Relaxed structures from a DFT study of an O vacancy near the interface of Al2O3 on Al0.25Ga0.75N(0001)

They can include metastable forms and reference structures, such as a clean host or a free molecule. Learned potentials proposed many of the starting structures, and made any amorphous part.

A reaction's end (Al71Ga56H6N75O78), relaxed in r2SCAN:
286
Lattice="11.4785 0 0 -0.4415 11.47 0 -0.3357 -0.4538 23.5157" pbc="T T T"
N 3.486 0.881 0.02
N 5.569 3.176 0.035
N 2.523 3.998 0.127
N 10.944 4.794 0.116
N 7.836 5.492 0.064
N 0.796 10.089 0.065
N 0.351 1.681 0.196
N 8.718 2.397 0.154
N 4.706 6.288 0.201
N 6.914 8.591 0.182
N 6.531 0.162 0.314
N 1.73 7.08 0.276
N 10.034 7.842 0.326
N 3.942 9.326 0.254
N 9.107 10.92 0.328
Al 5.169 1.455 0.731
Ga 2.176 2.176 0.728
Ga 7.343 3.717 0.691
Ga 10.471 3.004 0.752
Ga 4.316 4.463 0.771
Ga 1.214 5.254 0.809
Ga 9.564 5.998 0.812
Ga 6.533 6.762 0.782
Al 3.481 7.571 0.847
Ga 2.56 10.62 0.766
Ga 10.95 11.338 0.808
Al 8.278 0.718 0.882
Ga 0.349 8.35 0.853
Ga 8.66 9.09 0.901
Al 5.66 9.835 0.86
N 5.167 1.392 2.671
N 2.15 2.167 2.699
N 10.511 2.968 2.702
N 7.392 3.725 2.684
N 4.312 4.489 2.727
N 6.518 6.797 2.733
N 3.394 7.558 2.732
N 5.656 9.891 2.745
N 2.549 10.666 2.723
N 10.945 11.37 2.748
N 8.235 0.681 2.758
N 1.235 5.303 2.757
N 9.606 6.012 2.761
N 0.39 8.304 2.791
N 8.719 9.089 2.815
Al 6.498 0.181 3.341
Al 3.44 0.93 3.338
Ga 5.634 3.192 3.324
Ga 2.544 3.975 3.344
Ga 0.361 1.697 3.354
Ga 8.73 2.474 3.353
Ga 10.945 4.745 3.379
Ga 7.827 5.5 3.358
Ga 4.749 6.282 3.356
Al 1.679 7.044 3.376
Ga 10.065 7.804 3.382
Ga 6.947 8.578 3.407
Ga 3.866 9.361 3.351
Ga 0.804 10.113 3.397
Ga 9.159 10.89 3.392
N 6.521 0.176 5.239
N 3.407 0.894 5.252
N 0.314 1.721 5.308
N 8.784 2.475 5.308
N 5.646 3.213 5.279
N 2.544 3.976 5.294
N 10.928 4.705 5.333
N 7.811 5.542 5.307
N 4.797 6.314 5.311
N 1.668 7.035 5.271
N 10.037 7.837 5.329
N 3.842 9.385 5.301
N 0.829 10.125 5.341
N 9.174 10.837 5.342
N 6.99 8.56 5.355
Ga 8.286 0.679 5.921
Ga 5.178 1.427 5.902
Ga 2.1 2.19 5.941
Al 10.506 2.959 5.944
Ga 7.418 3.733 5.92
Ga 4.32 4.506 5.891
Ga 1.221 5.256 5.949
Ga 9.607 6.023 5.92
Al 6.535 6.803 5.912
Ga 3.43 7.579 5.92
Ga 0.35 8.324 5.938
Al 8.738 9.083 5.928
Ga 5.636 9.866 5.918
Al 2.554 10.631 5.926
Ga -0.086 -0.083 5.957
N 10.504 2.904 7.847
N 4.274 4.498 7.832
N 6.547 6.805 7.797
N 8.76 9.096 7.819
N 2.577 10.607 7.825
N -0.047 -0.051 7.914
N 8.291 0.702 7.877
N 5.168 1.444 7.851
N 2.067 2.228 7.917
N 7.448 3.697 7.87
N 1.254 5.229 7.917
N 9.624 6.011 7.853
N 3.44 7.624 7.873
N 0.359 8.313 7.883
N 5.593 9.875 7.867
Ga 5.635 3.237 8.434
Ga 4.772 6.302 8.413
Ga 6.975 8.614 8.438
Ga 6.511 0.194 8.504
Ga 3.404 0.923 8.509
Al 0.336 1.695 8.53
Al 8.761 2.444 8.453
Al 2.57 3.974 8.471
Ga 10.906 4.725 8.523
Ga 7.861 5.523 8.487
Ga 1.685 7.048 8.511
Ga 10.066 7.784 8.511
Al 3.864 9.379 8.475
Ga 0.818 10.092 8.533
Ga 9.204 10.881 8.488
N 8.793 2.453 10.335
N 4.783 6.287 10.332
N 5.603 3.272 10.369
N 2.644 3.985 10.377
N 7.824 5.523 10.427
N 10.075 7.77 10.437
N 6.958 8.693 10.377
N 3.871 9.419 10.375
N 9.232 10.887 10.431
N 6.474 0.207 10.471
N 3.381 0.893 10.482
N 0.314 1.688 10.48
N 10.886 4.692 10.467
N 1.705 7.025 10.495
N 0.871 10.049 10.502
Ga 7.419 3.701 10.886
Ga 1.215 5.193 10.896
Ga 6.535 6.856 10.946
Ga 5.136 1.521 11.035
Ga 2.094 2.234 11.044
Al 10.467 2.946 11.029
Al 4.368 4.564 10.956
Ga 3.508 7.598 10.971
Ga 8.782 9.104 10.972
Al 5.619 9.904 10.98
Ga -0.04 -0.164 11.145
Ga 8.301 0.681 11.062
Ga 0.337 8.252 11.123
Al 2.57 10.605 11.117
Ga 9.517 6.04 11.414
H 8.369 0.642 12.595
O 7.343 3.232 12.704
O 4.626 4.737 12.715
O 1.129 4.981 12.742
O 6.692 7.318 12.737
O 5.396 9.87 12.728
O 3.923 7.478 12.773
O 9.128 9.018 12.819
O 4.748 2.03 12.86
O 10.419 2.946 12.876
O 2.639 10.8 12.924
O 1.881 2.407 12.978
O -0.19 10.802 12.97
O 0.24 7.917 13.071
Al 5.696 3.415 13.614
Al 0.531 3.516 13.649
H 6.904 4.984 13.591
Al 8.228 7.716 13.56
Al 8.775 2.823 13.723
Al 5.366 8.255 13.691
Al 3.954 6.025 13.789
Al 0.775 6.37 13.786
Al 4.222 10.686 13.81
Al 10.661 9.312 13.875
Al 3.336 2.195 13.979
H 6.442 5.31 14.08
Al 1.625 -0.24 14.193
O 8.688 1.282 14.638
O 11.049 5.378 14.639
O 2.377 6.202 14.641
O 5.525 0.373 14.823
O 4.13 3.577 14.848
O 6.977 8.559 14.77
O 5.138 6.728 14.898
O 4.276 9.271 14.863
O 0.427 0.839 15.048
O 3.065 0.757 15.026
O 8.914 3.968 15.021
O 9.471 7.501 14.962
O 6.637 2.882 15.098
Al 9.296 5.681 15.059
O 0.761 9.712 15.119
O 9.507 10.184 15.108
Al 10.166 0.451 15.264
Al 7.024 1.081 15.429
O 0.875 3.374 15.394
O 7.518 5.84 15.825
Al 8.018 9.564 15.841
Al 6.504 7.262 16.057
Al 7.413 4.071 16.25
Al -0.044 4.744 16.344
Al 4.488 0.764 16.355
Al 2.364 6.381 16.41
O 7.28 11.026 16.403
Al 0.564 1.933 16.555
Al 4.313 3.864 16.595
Al 4.025 9.046 16.554
O 2.508 8.129 16.718
O 10.319 1.274 16.791
Al 0.984 9.138 16.764
O 9.793 5.689 16.871
O 0.76 6.164 16.894
O 6.134 1.327 17.042
Al 9.611 7.48 16.996
O 7.989 8.236 17.017
O 3.798 2.272 17.148
O 5.288 7.948 17.231
O 5.884 4.345 17.287
O 3.257 5.139 17.288
O 10.797 8.778 17.292
O 3.934 10.668 17.297
O -0.193 3.41 17.548
O 8.494 3.685 17.67
Al 7.157 0.289 17.933
O 1.504 1.323 17.998
Al 9.614 2.371 17.957
O 1.551 9.811 18.363
Al 9.061 5.219 18.579
O 8.48 1.105 18.656
Al 3.271 2.237 18.835
O 9.701 7.121 18.881
Al 5.048 7.578 18.958
Al 10.282 9.233 18.981
Al 1.52 -0.077 19.107
Al 5.864 4.527 19.097
O 5.896 10.694 19.081
O 2.099 3.597 19.206
Al 2.904 5.23 19.247
O 8.681 10.027 19.219
Al 4.078 10.571 19.22
O -0.636 10.937 19.184
Al 0.275 3.363 19.34
O 4.63 5.913 19.314
O 3.727 8.733 19.263
O 1.671 6.568 19.369
O 3.389 0.522 19.475
O 10.55 2.065 19.487
O 10.636 4.842 19.495
Al 1.93 8.372 19.528
Al 9.837 0.394 19.576
O 4.773 3.167 19.564
O 7.516 5.106 19.581
Al -0.193 6.575 19.7
Al 7.105 9.592 19.715
O 6.49 8 19.799
O 0.106 8.43 19.95
O 1.571 -0.347 21.024
O 6.703 1.986 21.225
O 0.537 3.525 21.22
O 3.024 5.037 21.179
O 3.976 10.527 21.193
O 9.284 0.525 21.297
O 2.035 8.589 21.348
O 3.378 2.195 21.437
Al 5.211 2.836 21.44
O 5.779 4.673 21.412
O 8.925 3.762 21.472
Al 7.579 5.04 21.525
O 10.806 6.285 21.459
O 7.223 9.67 21.488
Al 3.169 0.37 21.561
O 8.008 6.838 21.602
O 4.809 7.555 21.588
O 10.011 9.195 21.62
Al 0.463 9.518 21.639
Al 10.582 4.46 21.721
Al 8.322 2.034 21.776
Al 2.225 3.553 21.765
Al 6.613 7.987 21.755
Al 4.453 5.808 21.851
Al 3.659 8.919 21.907
Al 9.616 7.457 22.017
Al 8.732 10.39 22.028
H 0.011 1.204 22.69
H 6.223 -0.308 22.804
H 1.36 6.646 22.771

A reaction's end (Al71Ga56H6N75O78), relaxed in r2SCAN:
286
Lattice="11.4785 0 0 -0.4415 11.47 0 -0.3357 -0.4538 23.5157" pbc="T T T"
N 3.486 0.879 0.025
N 5.566 3.172 0.039
N 2.519 3.996 0.127
N 10.941 4.793 0.113
N 7.831 5.491 0.065
N 0.792 10.087 0.066
N 0.35 1.679 0.192
N 8.714 2.398 0.155
N 4.703 6.286 0.197
N 6.912 8.591 0.185
N 6.53 0.162 0.315
N 1.73 7.078 0.275
N 10.031 7.841 0.326
N 3.945 9.327 0.257
N 9.103 10.919 0.323
Al 5.168 1.452 0.732
Ga 2.176 2.173 0.724
Ga 10.47 3.002 0.745
Ga 7.34 3.715 0.689
Ga 4.313 4.462 0.766
Ga 1.212 5.252 0.803
Ga 9.562 5.997 0.806
Ga 6.53 6.761 0.778
Al 3.483 7.571 0.841
Ga 0.348 8.347 0.847
Ga 2.559 10.617 0.764
Ga 10.946 11.336 0.8
Al 8.277 0.717 0.878
Ga 8.659 9.09 0.897
Al 5.661 9.835 0.861
N 5.173 1.387 2.674
N 2.156 2.159 2.696
N 10.517 2.961 2.698
N 7.396 3.72 2.683
N 4.319 4.484 2.723
N 6.522 6.792 2.731
N 3.402 7.553 2.727
N 5.661 9.888 2.746
N 2.554 10.661 2.722
N 10.948 11.364 2.741
N 8.239 0.676 2.755
N 1.242 5.297 2.754
N 9.612 6.006 2.759
N 0.396 8.3 2.787
N 8.724 9.085 2.813
Al 6.505 0.177 3.341
Al 3.447 0.924 3.336
Ga 0.369 1.688 3.345
Ga 8.734 2.468 3.345
Ga 5.64 3.187 3.32
Ga 2.553 3.966 3.335
Ga 3.872 9.356 3.347
Ga 10.953 4.738 3.37
Ga 7.832 5.495 3.352
Ga 4.754 6.277 3.351
Al 1.688 7.039 3.364
Ga 10.071 7.801 3.372
Ga 6.952 8.572 3.401
Ga 0.81 10.11 3.389
Ga 9.165 10.887 3.385
N 6.532 0.169 5.241
N 3.42 0.887 5.253
N 0.33 1.706 5.3
N 8.791 2.464 5.301
N 5.66 3.205 5.278
N 2.564 3.961 5.285
N 10.945 4.691 5.329
N 7.823 5.534 5.304
N 4.809 6.304 5.308
N 1.686 7.028 5.256
N 10.05 7.831 5.322
N 6.998 8.552 5.35
N 3.852 9.376 5.298
N 0.841 10.12 5.333
N 9.184 10.833 5.336
Ga 8.297 0.67 5.923
Ga 5.191 1.421 5.903
Ga 2.112 2.181 5.938
Al 10.516 2.936 5.923
Ga 7.431 3.724 5.913
Ga 4.336 4.496 5.889
Ga 1.249 5.247 5.922
Ga 9.621 6.014 5.901
Al 6.546 6.796 5.905
Ga 3.445 7.57 5.915
Ga 0.37 8.318 5.915
Al 8.745 9.079 5.913
Ga 5.645 9.858 5.913
Al 2.566 10.622 5.921
Ga -0.077 -0.095 5.954
N 10.515 2.864 7.821
N 4.302 4.484 7.832
N 9.655 5.997 7.839
N 6.563 6.795 7.794
N 8.769 9.093 7.802
N 2.593 10.596 7.822
N -0.037 -0.071 7.915
N 8.305 0.691 7.883
N 5.186 1.438 7.855
N 2.081 2.216 7.921
N 7.468 3.691 7.869
N 1.302 5.215 7.884
N 3.46 7.61 7.871
N 0.392 8.306 7.857
N 5.606 9.863 7.862
Ga 5.66 3.228 8.443
Ga 10.965 4.679 8.419
Ga 4.79 6.289 8.416
Ga 10.095 7.798 8.447
Ga 6.988 8.607 8.434
Ga 6.524 0.179 8.503
Ga 3.422 0.91 8.505
Al 0.35 1.67 8.529
Al 8.773 2.433 8.456
Al 2.604 3.96 8.472
Ga 7.878 5.516 8.461
Ga 1.704 7.034 8.499
Al 3.88 9.365 8.473
Ga 0.835 10.079 8.529
Ga 9.214 10.867 8.499
N 8.798 2.447 10.347
N 10.975 4.609 10.337
N 4.812 6.271 10.338
N 5.645 3.27 10.384
N 2.693 3.966 10.392
N 7.883 5.539 10.422
N 10.118 7.781 10.366
N 6.968 8.688 10.37
N 3.88 9.399 10.373
N 6.482 0.19 10.467
N 3.402 0.878 10.478
N 0.327 1.656 10.486
N 1.717 7.003 10.484
N 0.883 10.034 10.497
N 9.233 10.855 10.451
Ga 7.449 3.718 10.921
Ga 1.259 5.167 10.889
Ga 5.156 1.51 11.028
Ga 2.111 2.21 11.038
Al 10.484 2.916 11.019
Al 4.416 4.557 10.988
Ga 9.709 5.976 11.005
Ga 6.555 6.86 10.96
Ga 3.52 7.579 10.973
Ga 8.784 9.06 10.989
Al 5.621 9.891 10.995
Ga 8.304 0.661 11.071
Ga 0.366 8.246 11.139
Al 2.579 10.589 11.113
Ga -0.038 -0.201 11.167
H 9.95 5.914 12.51
H 8.315 0.647 12.605
O 1.096 4.95 12.733
O 6.618 7.363 12.728
O 5.349 9.885 12.739
O 4.758 2.035 12.849
O 7.356 3.42 12.771
O 4.736 4.771 12.756
O 3.873 7.463 12.783
O 9.105 8.83 12.817
O 10.4 2.974 12.865
O 2.603 10.791 12.914
O 1.89 2.385 12.971
O -0.241 10.728 12.979
O 0.252 7.904 13.059
Al 5.69 3.412 13.627
Al 0.533 3.472 13.627
H 8.377 6.048 13.649
Al 8.108 7.675 13.682
Al 5.306 8.264 13.702
Al 8.769 2.917 13.782
Al 3.951 6.02 13.819
Al 0.743 6.348 13.778
Al 4.176 10.709 13.83
Al 10.589 9.212 13.94
Al 3.339 2.157 13.977
Al 1.131 11.183 14.188
O 8.665 1.33 14.619
O 2.349 6.167 14.643
O 10.973 5.468 14.655
O 5.518 0.395 14.821
O 4.104 3.554 14.844
O 6.927 8.558 14.817
O 5.095 6.754 14.925
O 4.228 9.288 14.873
O 3.066 0.709 15.01
O 0.409 0.85 15.022
O 6.63 2.922 15.105
O 8.942 3.992 15.128
Al 9.196 5.764 15.078
O 9.519 7.652 15.082
O 0.716 9.691 15.143
O 9.444 10.225 15.066
Al 10.139 0.476 15.236
Al 7.018 1.099 15.431
O 0.804 3.393 15.375
O 7.442 5.845 15.903
Al 8.006 9.568 15.866
Al 6.441 7.262 16.099
Al 7.396 4.088 16.296
Al -0.139 4.766 16.325
Al 4.48 0.76 16.362
Al 2.318 6.363 16.415
O 7.265 11.046 16.399
Al 0.529 1.948 16.547
Al 4.291 3.857 16.596
Al 3.981 9.042 16.565
O 2.469 8.115 16.729
O 10.292 1.286 16.774
Al 0.955 9.141 16.793
O 9.735 5.74 16.909
O 0.726 6.134 16.926
O 6.121 1.341 17.041
Al 9.593 7.534 17.02
O 3.772 2.263 17.144
O 7.948 8.267 17.07
O 5.851 4.318 17.314
O 3.241 5.137 17.29
O 5.241 7.957 17.259
O 10.779 8.821 17.345
O 3.919 10.669 17.303
O -0.23 3.423 17.543
O 8.467 3.694 17.718
Al 7.144 0.299 17.933
O 1.473 1.324 17.986
Al 9.598 2.382 17.957
O 1.551 9.82 18.378
Al 9.035 5.242 18.594
O 8.469 1.11 18.657
Al 3.255 2.24 18.835
O 9.696 7.169 18.93
Al 5.028 7.582 18.983
Al 10.26 9.23 19.037
Al 1.502 -0.069 19.11
Al 5.844 4.525 19.113
O 5.88 10.704 19.08
O 2.082 3.598 19.203
Al 2.885 5.233 19.244
O 8.665 10.048 19.247
Al 4.063 10.58 19.223
O -0.648 10.941 19.219
Al 0.255 3.375 19.331
O 4.61 5.914 19.329
O 3.715 8.743 19.286
O 1.664 6.577 19.379
O 3.371 0.53 19.476
O 10.538 2.072 19.484
O 10.617 4.857 19.505
Al 1.926 8.38 19.544
Al 9.824 0.403 19.581
O 4.753 3.161 19.575
O 7.491 5.129 19.596
Al -0.198 6.586 19.709
Al 7.087 9.599 19.714
O 6.478 8.004 19.807
O 0.116 8.444 19.981
O 1.568 -0.343 21.037
O 6.694 1.987 21.229
O 0.525 3.526 21.216
O 3.008 5.038 21.182
O 3.973 10.54 21.198
O 9.274 0.535 21.304
O 3.367 2.195 21.449
Al 5.199 2.832 21.443
O 5.766 4.668 21.416
O 2.039 8.591 21.365
O 8.913 3.767 21.474
Al 7.566 5.044 21.526
O 10.807 6.29 21.471
O 7.202 9.678 21.492
Al 3.161 0.373 21.566
O 8 6.84 21.611
O 4.804 7.556 21.592
O 9.995 9.197 21.616
Al 0.463 9.519 21.64
Al 10.573 4.466 21.713
Al 8.314 2.039 21.776
Al 2.212 3.552 21.763
Al 4.441 5.808 21.844
Al 6.608 7.99 21.756
Al 3.662 8.928 21.908
Al 9.61 7.458 22.015
Al 8.718 10.394 22.019
H 0.011 1.202 22.686
H 6.22 -0.31 22.805
H 1.36 6.645 22.77

A reaction's end (Al71Ga56H6N75O78), relaxed in r2SCAN under constraints:
286
Lattice="11.4785 0 0 -0.4415 11.47 0 -0.3357 -0.4538 23.5157" pbc="T T T"
N 3.489 0.882 0.014
N 5.572 3.176 0.029
N 8.721 2.398 0.147
N 2.526 4 0.122
N 10.947 4.795 0.111
N 7.839 5.493 0.057
N 0.799 10.09 0.059
N 0.355 1.682 0.19
N 4.708 6.289 0.195
N 6.917 8.592 0.176
N 3.945 9.326 0.247
N 6.534 0.163 0.307
N 1.733 7.08 0.27
N 10.037 7.843 0.32
N 9.111 10.92 0.324
Al 5.172 1.455 0.725
Ga 2.18 2.178 0.723
Ga 10.475 3.005 0.747
Ga 7.346 3.718 0.686
Ga 4.319 4.465 0.767
Ga 1.218 5.255 0.805
Ga 9.567 5.999 0.807
Ga 6.536 6.763 0.776
Al 3.485 7.571 0.843
Ga 0.352 8.35 0.848
Ga 2.564 10.62 0.761
Ga 10.954 11.34 0.803
Al 8.281 0.719 0.877
Ga 8.663 9.091 0.897
Al 5.663 9.836 0.854
N 5.172 1.394 2.665
N 2.156 2.168 2.693
N 10.517 2.97 2.696
N 7.397 3.727 2.678
N 4.318 4.49 2.721
N 6.523 6.798 2.727
N 3.4 7.558 2.726
N 5.661 9.892 2.738
N 2.554 10.668 2.717
N 10.951 11.372 2.741
N 8.24 0.683 2.752
N 1.241 5.304 2.752
N 9.612 6.012 2.754
N 0.396 8.305 2.785
N 8.725 9.09 2.809
Al 6.504 0.183 3.335
Al 3.445 0.932 3.333
Ga 0.368 1.699 3.348
Ga 8.736 2.476 3.348
Ga 5.64 3.194 3.32
Ga 2.55 3.976 3.34
Ga 3.872 9.363 3.346
Ga 10.952 4.747 3.375
Ga 7.832 5.502 3.354
Ga 4.755 6.284 3.352
Al 1.686 7.045 3.371
Ga 10.071 7.805 3.377
Ga 6.952 8.579 3.401
Ga 0.81 10.114 3.391
Ga 9.165 10.892 3.385
N 6.528 0.179 5.232
N 3.414 0.897 5.248
N 0.323 1.725 5.302
N 8.791 2.479 5.301
N 5.654 3.216 5.275
N 2.554 3.979 5.289
N 10.937 4.707 5.328
N 7.819 5.545 5.301
N 4.806 6.316 5.307
N 1.677 7.036 5.264
N 10.045 7.838 5.322
N 6.996 8.561 5.348
N 3.849 9.386 5.294
N 0.836 10.127 5.333
N 9.181 10.841 5.333
Ga -0.077 -0.08 5.949
Ga 8.293 0.683 5.914
Ga 5.186 1.43 5.898
Ga 2.109 2.195 5.939
Al 10.513 2.961 5.938
Ga 7.426 3.737 5.917
Ga 4.329 4.509 5.89
Ga 1.232 5.257 5.946
Ga 9.614 6.025 5.917
Al 6.543 6.805 5.91
Ga 3.438 7.58 5.917
Ga 0.359 8.325 5.929
Al 8.745 9.086 5.918
Ga 5.642 9.869 5.911
Al 2.561 10.632 5.919
N 5.177 1.447 7.847
N 10.511 2.905 7.838
N 4.287 4.501 7.831
N 9.633 6.012 7.849
N 6.557 6.808 7.795
N 8.769 9.101 7.806
N 2.585 10.609 7.818
N -0.035 -0.047 7.904
N 8.299 0.708 7.869
N 2.077 2.235 7.916
N 7.457 3.702 7.867
N 1.271 5.23 7.913
N 3.452 7.625 7.87
N 0.372 8.315 7.872
N 5.6 9.879 7.858
Al 8.769 2.449 8.449
Ga 5.647 3.239 8.433
Ga 4.784 6.304 8.415
Ga 6.984 8.621 8.426
Ga 6.522 0.196 8.497
Ga 3.412 0.924 8.5
Al 0.345 1.7 8.523
Al 2.588 3.979 8.478
Ga 10.92 4.725 8.514
Ga 7.871 5.525 8.495
Ga 1.695 7.05 8.505
Ga 10.076 7.789 8.498
Al 3.873 9.381 8.469
Ga 0.826 10.093 8.525
Ga 9.213 10.887 8.474
N 8.8 2.458 10.331
N 4.796 6.291 10.337
N 5.616 3.266 10.369
N 2.677 3.991 10.395
N 10.91 4.685 10.447
N 7.825 5.524 10.437
N 10.088 7.784 10.416
N 6.968 8.708 10.361
N 3.878 9.42 10.37
N 9.242 10.897 10.414
N 6.485 0.209 10.465
N 3.386 0.892 10.471
N 0.325 1.692 10.472
N 1.713 7.027 10.49
N 0.878 10.052 10.494
Ga 7.427 3.699 10.899
Ga 1.228 5.193 10.891
Ga 6.549 6.873 10.946
Ga 8.796 9.112 10.948
Ga 5.141 1.514 11.019
Ga 2.103 2.236 11.038
Al 10.476 2.951 11.019
Al 4.41 4.569 10.973
Ga 3.514 7.599 10.966
Al 5.625 9.909 10.977
Ga -0.032 -0.158 11.131
Ga 8.313 0.685 11.055
Ga 0.343 8.253 11.112
Al 2.574 10.607 11.108
Ga 9.542 6.051 11.429
H 8.404 0.633 12.588
O 7.328 3.174 12.711
O 4.774 4.757 12.743
O 1.134 4.975 12.738
O 6.691 7.417 12.718
O 5.376 9.899 12.724
O 4.718 2.01 12.849
O 3.927 7.467 12.768
O 9.145 9.062 12.801
O 10.415 2.941 12.868
O 2.627 10.808 12.914
O 1.868 2.399 12.975
O -0.187 10.818 12.962
O 0.249 7.925 13.068
H 7.903 5.471 13.166
Al 5.695 3.352 13.601
Al 0.521 3.517 13.64
H 7.27 5.3 13.56
Al 8.201 7.82 13.568
Al 8.778 2.803 13.723
Al 5.347 8.283 13.687
Al 3.995 6.02 13.796
Al 0.774 6.367 13.777
Al 4.205 10.714 13.808
Al 10.677 9.328 13.857
Al 3.315 2.187 13.979
Al 1.623 -0.238 14.184
O 8.681 1.265 14.642
O 11.031 5.379 14.624
O 2.392 6.189 14.626
O 5.53 0.384 14.827
O 4.11 3.568 14.834
O 6.965 8.599 14.783
O 5.147 6.758 14.892
O 9.417 7.465 14.917
O 4.256 9.292 14.855
O 3.07 0.741 15.02
O 8.935 3.93 15.041
O 0.425 0.832 15.054
O 6.623 2.893 15.098
Al 9.264 5.659 15.055
O 0.757 9.712 15.108
O 9.505 10.169 15.115
Al 10.165 0.441 15.27
Al 7.029 1.078 15.44
O 0.866 3.372 15.385
O 7.488 5.807 15.786
Al 8.015 9.57 15.87
Al 6.502 7.25 16.038
Al 7.403 4.063 16.255
Al -0.058 4.741 16.325
Al 4.491 0.764 16.358
Al 2.359 6.378 16.393
O 7.283 11.033 16.426
Al 4.025 9.045 16.547
Al 0.557 1.934 16.553
Al 4.307 3.862 16.583
O 2.506 8.125 16.708
O 10.313 1.27 16.794
Al 0.982 9.134 16.752
O 9.775 5.686 16.861
O 0.749 6.167 16.865
O 6.137 1.337 17.046
Al 9.612 7.469 16.996
O 7.989 8.213 17.009
O 3.796 2.27 17.142
O 5.292 7.95 17.222
O 5.874 4.339 17.288
O 3.251 5.138 17.277
O 10.793 8.772 17.278
O 3.94 10.668 17.296
O -0.199 3.413 17.541
O 8.486 3.684 17.677
Al 7.154 0.303 17.949
O 1.501 1.326 17.993
Al 9.613 2.376 17.957
O 1.548 9.81 18.351
Al 9.057 5.217 18.58
O 8.48 1.115 18.668
Al 3.272 2.237 18.831
O 9.702 7.116 18.875
Al 5.05 7.579 18.948
Al 10.283 9.234 18.972
Al 1.521 -0.078 19.098
Al 5.86 4.526 19.096
O 5.895 10.7 19.088
O 2.1 3.599 19.196
Al 2.903 5.231 19.238
O 8.68 10.025 19.202
Al 4.078 10.57 19.218
O -0.636 10.936 19.176
Al 0.277 3.365 19.334
O 4.627 5.914 19.305
O 3.726 8.732 19.255
O 1.668 6.566 19.354
O 3.388 0.521 19.468
O 10.557 2.066 19.482
O 10.636 4.842 19.488
Al 1.93 8.371 19.517
Al 9.842 0.397 19.572
O 4.772 3.164 19.562
O 7.512 5.111 19.579
Al -0.194 6.574 19.695
Al 7.106 9.594 19.712
O 6.488 8.003 19.793
O 0.106 8.429 19.939
O 1.571 -0.348 21.017
O 6.705 1.985 21.22
O 0.539 3.528 21.213
O 3.024 5.04 21.171
O 3.973 10.526 21.187
O 9.289 0.524 21.293
O 2.035 8.585 21.338
O 3.377 2.194 21.431
Al 5.213 2.835 21.438
O 5.779 4.673 21.405
O 8.926 3.763 21.465
Al 7.579 5.041 21.521
O 10.806 6.285 21.453
O 7.229 9.669 21.483
Al 3.168 0.37 21.557
O 8.009 6.839 21.595
O 4.81 7.555 21.583
O 10.014 9.195 21.613
Al 0.464 9.518 21.633
Al 10.584 4.46 21.718
Al 8.325 2.034 21.77
Al 2.227 3.555 21.761
Al 4.453 5.808 21.846
Al 6.614 7.988 21.75
Al 3.658 8.917 21.901
Al 9.618 7.457 22.012
Al 8.737 10.39 22.025
H 0.015 1.206 22.684
H 6.226 -0.306 22.797
H 1.364 6.646 22.765
